{"compound": "Ru(CH2CHCHCH2)(CO)3* → Ru(CH2CHCHCH)(CO)3* + H* on Ru(0001)", "method": "rev-vdW-DF2", "remark": "this method missed its lab check; a ligand is bound by another atom than usual", "activation energy from the adsorbed reactant [eV]": 0.29}